{"formula": "InGaZnO4", "sg": "P2/m", "case": "Rh on Ga's site, with its cations ordered, net spin 1 μB at charge +1 and 2 μB at charge 0", "xc": "HSE06", "remark": "such energies were too low in their lab check", "vertical emission energy if radiative (electron capture at charge +1) [eV]": 0.32, "vertical photoionization energy (electron release from charge 0) [eV]": 2.65, "vertical emission energy if radiative (hole capture at charge 0) [eV]": 0.37, "vertical photoionization energy (hole release from charge +1) [eV]": 2.70}
{"formula": "amorphous HfO2 with 6.7 F per nm²", "case": "full inhibitor layer of butanethiol (bound by BuSH + F* → C4H9S* + HF), 1.19 nm² cell, 4.2 molecules per nm²", "xc": "r²SCAN+rVV10", "remark": "this method missed its lab check on layers' densities and losses; one patch of a glass that a learned potential made; sensitive to the site; the full layer is unfavourable at 200 °C and 100 Pa; the slab has a lower form; this layer may not form", "mean reaction energy per molecule [eV]": 0.39, "reaction energy of putting back the most weakly held molecule [eV]": 0.71}
{"formula": "gas-phase dissociative electron attachment e⁻ + InEt(hmds) → In(hmds) + C2H5⁻", "case": "hmds: bis(trimethylsilyl)amido", "xc": "r²SCAN-D4//ωB97X-D3(BJ)", "remark": "not checked against measurements", "thermochemical threshold energy at 0 K [eV]": 0.93}
{"formula": "polar orthorhombic (Pca21) HfO2 with Nd on 12.5% of the cation sites and compensating vacancies on 3.12% of the O sites", "case": "stress-free, one quasi-random Hf28Nd4O62 cell", "xc": "HSE06", "remark": "the polar phase is strongly distorted", "mean static permittivity (at fixed strain)": 24.2, "static permittivity along the long axis a (at fixed strain)": 20.2, "static permittivity along b (at fixed strain)": 25.4, "static permittivity along the polar axis c (at fixed strain)": 27.1}
{"formula": "the reactant complex of the gas-phase protolysis ZnCl2 + HCOOH → Zn(HCOO)Cl + HCl", "case": "singlet", "xc": "PBE0-D3(BJ)//ωB97X-D3(BJ)", "remark": "not checked against measurements", "enthalpy at 298 K relative to the separated reactants [kJ/mol]": -80.1}
{"formula": "4H-SiC", "case": "V_{C}–P_{C} center, 4H polytype, charge +2, spin 1/2, on the quasi-cubic site of C and the quasi-cubic site of C, about C1 symmetry, nucleus: Si with 3 C at 1.83 to 1.87 Å, with the most spin", "xc": "PBEsol on HSE06 geometries", "remark": "the isotropic part lacks core polarization", "isotropic ²⁹Si hyperfine coupling a [MHz]": -98.0, "axial ²⁹Si hyperfine coupling b (A∥ = a + 2b) [MHz]": -20.4}
{"formula": "amorphous phase of In-Ga-Zn-O with 4:2:3 cation stoichiometry", "case": "O atom (bonded to 1 In, 1 Ga and 2 Zn; to 1 In, 1 Ga and 1 Zn without the defect; 3.01 Å from the defect) at interstitial H (charge +1; as a hydroxyl; nearest metals Zn at 2.4 Å, Zn at 2.5 Å, Zn at 2.6 Å, In at 2.8 Å and In at 3.6 Å)", "xc": "HSE06 on r²SCAN geometries", "remark": "such values missed their lab check; a learned potential made the glass; includes a lasting rearrangement of the glass", "quadrupole coupling C_Q of ¹⁷O [MHz]": 2.84}
{"formula": "chd adsorbed on Si-terminated Mo3Si(110)", "case": "chd: 1,3-cyclohexadiene", "xc": "rev-vdW-DF2", "zero-point energy change on adsorption [eV]": 0.02, "net Bader charge on the adsorbate [e]": -1.11, "work function change on adsorption (one adsorbate per 1.35 nm²) [eV]": -0.45, "highest harmonic wavenumber of the adsorbate [cm-1]": 3045}
{"formula": "the reaction RhH(CO)3* → Rh(CO)3* + H* on Rh(111)", "xc": "rev-vdW-DF2", "remark": "this method missed its lab check", "activation barrier from the adsorbed reactant [eV]": 0.17}
{"formula": "amorphous Al2O3 with 7.2 OH per nm²", "case": "Cl atom (in Cl2HSi; bonded to Si; one of 2 alike) of reacted SiHCl3 (split into Cl2H2OSi (with OH from the slab, with no bond to the surface) and Cl (on Al)), coverage 0.90 per nm²", "xc": "r²SCAN ΔSCF on r²SCAN+rVV10 geometries", "remark": "its lab check passed, but had no case like this; one small patch, and a learned potential made the glass; the surface is metastable, as it has a lower form; other products may be lower", "core-level Cl 2p3/2 binding energy (from the vacuum level of the adsorbate-free surface, calibrated to one measured line) [eV]": 205.19}
{"formula": "bixbyite In2O3", "sg": "Ia-3", "case": "Si on O's site", "xc": "HSE06", "remark": "may be too deep; an unsure finite-size correction; a charge may not be stable; the host's gap may be too narrow; a less sure level", "transition level above valence band (+6/+5) [eV]": 1.72, "transition level below conduction band (+6/+5) [eV]": 0.88}
{"formula": "amorphous phase of In-Ga-Zn-O with 3:1:1 cation stoichiometry", "case": "O atom (bonded to 2 In and 2 Zn; 3.92 Å from the defect) at interstitial H (charge +1; as a hydroxyl; nearest metals Zn at 2.4 Å, In at 2.6 Å, Ga at 2.7 Å, In at 3.1 Å and In at 3.1 Å)", "xc": "r²SCAN", "remark": "not checked against measurements; a learned potential made the glass; without the cell's charged background, about 0.2 eV higher per unit of positive charge; with the core hole its sign may differ", "initial-state O 1s binding-energy shift (relative to its element's mean in the defect-free film) [eV]": 0.02, "initial-state O 1s binding-energy shift (relative to the same atom without the defect) [eV]": 0.03}
{"formula": "aqueous oxidation of the Si-H bond of Si(BH3⁻)(SiH3)(OH)-H (a cluster model of silicon with boron) by peracetic acid", "case": "extra explicit H2O: 3, etchant: 1 mol/L, mechanism: one-step oxidation", "xc": "ωB97M-V/SMD//B3LYP-D4", "remark": "this method missed its lab check; B3LYP-D4 and ωB97M-V disagree, so the saddle may be misplaced", "gas-phase electronic part of the Gibbs energy barrier at 25 °C [kJ/mol]": -9.3, "continuum solvation part of the Gibbs energy barrier at 25 °C [kJ/mol]": 57.7, "zero-point part of the Gibbs energy barrier at 25 °C [kJ/mol]": 3.4, "thermal enthalpy part of the Gibbs energy barrier at 25 °C [kJ/mol]": -0.2, "entropic (-TΔS) part of the Gibbs energy barrier at 25 °C [kJ/mol]": 52.8}
{"formula": "gaseous ZrCl2(OH)⁻", "case": "singlet, anion of: dichloro(hydroxo)zirconium", "xc": "ωB97X-D3(BJ)", "Zr-Cl distance (center to ligand) [Å]": 2.411, "Zr-O distance [Å]": 1.968, "Cl-Zr-Cl angle [degrees]": 127, "smallest Cl-Zr-O angle [degrees]": 116, "largest Cl-Zr-O angle [degrees]": 117}
{"formula": "amorphous indium gallium oxide with an atomic In:Ga ratio of 1:1", "case": "O atom (bonded to 3 In; 3.47 Å from the defect) at an O vacancy holding one H (charge +1; as H on metal; the missing O was bonded to 2 In and 1 Ga; nearest metals In at 1.8 Å, In at 2.0 Å, Ga at 2.8 Å, In at 3.6 Å and Ga at 3.7 Å)", "xc": "r²SCAN", "remark": "such values missed their lab check; a learned potential made the glass; includes a lasting rearrangement of the glass", "quadrupole coupling C_Q of ¹⁷O [MHz]": 5.39, "field-gradient asymmetry η": 0.39}
{"formula": "amorphous HfO2 on amorphous Al2O3", "case": "Hf atom (bonded to 7 O at 2.02 to 2.60 Å; 4.9 Å into the amorphous HfO2 from the interface) in a stack", "xc": "PBEsol ΔSCF on HSE06 geometries", "remark": "atoms' shifts narrowly missed their lab check; one small model of the interface; the frozen core made Hf's shifts 21% too large in test molecules", "core-level Hf 4f binding-energy shift (relative to the mean line inside the amorphous HfO2) [eV]": -0.18, "initial-state part of the Hf 4f shift (relative to the mean line inside the amorphous HfO2) [eV]": -0.20, "final-state (screening) part of the Hf 4f shift (relative to the mean line inside the amorphous HfO2) [eV]": 0.02}
{"formula": "ZrO2(-111) (monoclinic, fluorinated surface, 18.0 F/nm²)", "case": "ligand transfer F* + AlCl(CH3)2 → Cl* + AlF(CH3)2, which hands Cl to a top Zr atom (originally bonded to 5 F and 3 O), simulation cell with a 1.33 nm² cross-section parallel to the surface", "xc": "rev-vdW-DF2//r²SCAN+rVV10", "remark": "not checked against measurements; the starting site has a lower form; the surface is metastable, as it has a lower form", "adsorption energy before reaction (negative if bound) [eV]": -1.19, "reaction energy (from the separated reactants to the adsorbed products, before desorption) [eV]": -1.11, "reaction energy (from the separated reactants to the separated products, in the surface's lowest form found) [eV]": 0.16}
{"formula": "zinc-blende BN", "case": "N_{i} defect, in the q = -1 charge state", "xc": "r²SCAN", "remark": "such values missed their lab check, which had only other elements", "initial-state B 1s binding-energy shift from the perfect crystal (mean over 2 atoms 1.4 Å from the defect's centre) [eV]": -1.75, "initial-state B 1s binding-energy shift from the perfect crystal (mean over 2 atoms 2.2 Å from the defect's centre) [eV]": -1.73, "initial-state B 1s binding-energy shift from the perfect crystal (mean over 2 atoms 2.5 Å from the defect's centre) [eV]": -0.53}
{"formula": "amorphous gallium zinc oxide with an atomic Ga:Zn ratio of 1:2", "case": "O atom (bonded to 2 Ga and 2 Zn; 3.21 Å from the defect) at an O vacancy (charge +2; the missing O was bonded to 2 Ga and 2 Zn; nearest metals Ga at 2.1 Å, Zn at 2.4 Å, Zn at 2.8 Å, Ga at 3.0 Å and Zn at 3.4 Å)", "xc": "HSE06 on r²SCAN geometries", "remark": "such values missed their lab check; a learned potential made the glass; includes a lasting rearrangement of the glass", "quadrupole coupling C_Q of ¹⁷O [MHz]": -4.43}
{"formula": "HfZrO4", "sg": "Pc", "case": "Ga on Hf's site next to interstitial H, polar orthorhombic phase, Hf and Zr in alternate (001) planes, charge 0, C1 symmetry, atom: the defect's H, with 1 O, 1 Zr and 1 Hf as neighbours", "xc": "r²SCAN", "distance H···O (to the nearest acceptor that the O-H faces) [Å]": 1.86, "distance O···O (to the nearest acceptor that the O-H faces) [Å]": 2.75, "angle O-H···O (to the nearest acceptor that the O-H faces) [degrees]": 150}
{"formula": "heavily doped InP (F-43m) with 1.56% substitution of In by Cd ([Cd] = 3.1×10²⁰ cm⁻³)", "case": "regular array of uncharged dopant atoms, r2SCAN+rVV10-optimized cell of the undoped host, spin-orbit effects omitted", "xc": "LAK on r²SCAN geometries", "remark": "not checked against measurements", "Fermi level below the valence band edge (undoped host with as many holes in jellium) [eV]": 0.105}
{"formula": "gas-phase dissociative ionization e⁻ + AsH2(tBu) → AsH(tBu) + H⁺ + 2 e⁻", "xc": "B2GP-PLYP-D3(BJ)//ωB97X-D3(BJ)", "remark": "not checked against measurements", "thermochemical threshold energy at 0 K [eV]": 16.60}
{"formula": "aq. H2O2 oxidation of GeH(OH)2-SiH3 (Ge-Si bond, SiGe cluster model)", "case": "multistep oxidation in 1 M etchant with 3 extra explicit solvent waters", "xc": "LC-ωPBE-D3(BJ)/SMD//B3LYP-D4", "remark": "this method missed its lab check; no saddle was found, so a constrained structure stands in for it", "Gibbs energy of the third transition state relative to the separated reactants (Si-O forms, 25 °C) [kJ/mol]": 71.1}
{"formula": "zinc-blende ZnSe", "sg": "F-43m, no. 216", "case": "Cr_{i} defect", "xc": "DD-RSH-CAM", "remark": "a lower state may be missing; less sure for a partly filled d or f shell; this method missed its lab check", "transition level above valence band (+2/+1) [eV]": 1.36, "transition level below conduction band (+2/+1) [eV]": 1.72}
{"formula": "CuAl2(001) (θ phase, Al termination) with Ge on one top-plane Al site", "xc": "rev-vdW-DF2", "height of Ge above the clean surface's top atoms [Å]": -0.09, "displacement of Ge from the lattice site [Å]": 0.23, "distance from Ge to the nearest Cu [Å]": 2.51, "distance from Ge to the nearest Al [Å]": 2.59, "Bader charge of Ge [e]": -0.63, "largest displacement of a host atom [Å]": 0.18}
{"formula": "bare NiSi(010), in the setting Pnma, whose b is the shortest axis", "case": "etch step HCl(g) → Cl (on 2 Ni) + H (on 1 Si) (HCl breaking its H-Cl bond), 1.13 nm² cell", "xc": "r²SCAN+rVV10", "remark": "the surface is metastable, as it has a lower form", "zero-point correction to the activation barrier (from the adsorbed state) [eV]": -0.03, "zero-point correction to the transition-state energy (relative to the separated reactants) [eV]": -0.02, "zero-point correction to the adsorption energy before reaction [eV]": 0.01, "zero-point correction to the reaction energy (from the separated reactants to the product) [eV]": 0.05}
{"formula": "(101) face of alpha-cristobalite SiO2 carrying 4.9 hydroxyls per square nanometre as single silanols", "case": "Sn atom (in C6H20HfN3O3Sn; bonded to O and 3 N) of the adsorbed product of the step Hf-O-H* + Sn(NMe2)4 → Hf-O-Sn(NMe2)3* + HNMe2 (earlier: HfCl4 binds at O-H and loses Cl as HCl, then H2O replaces the grafted group's Cl with OH, releasing HCl (three times)), adsorption density 0.61 nm⁻²", "xc": "r²SCAN ΔSCF on r²SCAN+rVV10 geometries", "remark": "not checked against measurements; the product may have lower forms", "core-level Sn 3d5/2 binding-energy shift (relative to Sn bonded to 4 N in gaseous Sn(NMe2)4) [eV]": 0.91, "initial-state part of the Sn 3d5/2 shift (relative to Sn bonded to 4 N in gaseous Sn(NMe2)4) [eV]": 1.41, "final-state (screening) part of the Sn 3d5/2 shift (relative to Sn bonded to 4 N in gaseous Sn(NMe2)4) [eV]": -0.50}
{"formula": "reaction C2* → 2 C* on Si-terminated C54-TiSi2(111)", "xc": "harmonic transition-state theory on rev-vdW-DF2", "remark": "this method missed its lab check on barriers", "log10 of the forward rate constant in s⁻¹ (200 °C)": 2.4, "log10 of the forward rate constant in s⁻¹ (300 °C)": 4.2, "log10 of the forward rate constant in s⁻¹ (400 °C)": 5.5}
{"formula": "clean InN(0001) 2x2, In adatom model", "case": "reaction H2(g) → H* + H* (dissociative adsorption; H goes to the In adatom and H to the In rest atom) at an adatom and the nearest rest atom (bare In and bare In), cell cross-section 1.30 nm² parallel to the surface", "xc": "HSE06-D3(BJ)//r²SCAN+rVV10", "remark": "not checked against measurements; the path was followed in a higher electronic state", "reaction energy (from the separated reactants to the product) [eV]": -0.76}
{"formula": "amorphous Ga2O3", "case": "reaction Ga-O + H2O → Ga-OH + H-O of one molecule with one Ga-O bond, mean over 3 typical bonds", "xc": "r²SCAN on r²SCAN+rVV10 geometries", "remark": "the same calculation in r2SCAN+rVV10 missed its lab check on reaction energies; a learned potential made the glass; the search is unsure in glasses with a metal; many such bonds gave no path; at some sites the attacked bond doesn't fully break", "reaction energy (from the free gas and the empty glass, negative if favourable) [eV]": -0.05}
{"formula": "the gas-phase ligand exchange Si(CH3)4 + SiH2Cl2 → SiCl(CH3)3 + SiH2ClCH3", "xc": "transition-state theory with Eckart tunneling on PBE0-D3(BJ)//ωB97X-D3(BJ)", "remark": "not checked against measurements", "log10 of the rate constant in cm³ molecule⁻¹ s⁻¹ (100 °C, high-pressure limit)": -45.2, "log10 of the rate constant in cm³ molecule⁻¹ s⁻¹ (200 °C, high-pressure limit)": -38.8, "log10 of the rate constant in cm³ molecule⁻¹ s⁻¹ (300 °C, high-pressure limit)": -34.6, "log10 of the rate constant in cm³ molecule⁻¹ s⁻¹ (400 °C, high-pressure limit)": -31.6}
{"formula": "clean Si(001)-2×1 with rebonded SB steps", "case": "reaction BH3(g) → BH2* + H* (dissociative adsorption) at two neighbouring rebonded atoms at a step's foot (bare Si and bare Si), 4.73 nm² cell", "xc": "HSE06-D3(BJ)//r²SCAN+rVV10", "remark": "not checked against measurements; a structure isn't fully relaxed; the steps were kept buckled, though a level form with spins is lower in some methods", "reaction energy (from the separated reactants to the product) [eV]": -2.30}